Calculated properties

Task: estimate the PBEsol result for the Al-Sb pair (Al(Ge)–Sb(Ge)) in diamond-cubic Ge (Fd-3m, no. 227) (exp. lattice, q = 0, C3v).
Answer: mean Al–Ge distance over 3 neighbors of the defect Al atom in a 64-site cell with one k-point 2.422 Å